Calculated properties

r2SCAN+D4 run on C₄H₆N₄O₃Se₂ [P1̄], constrained to the C₄H₆N₄O₃S₂ lattice finished: harmonic average of the effective mass of holes over crystal directions = 4.091 m0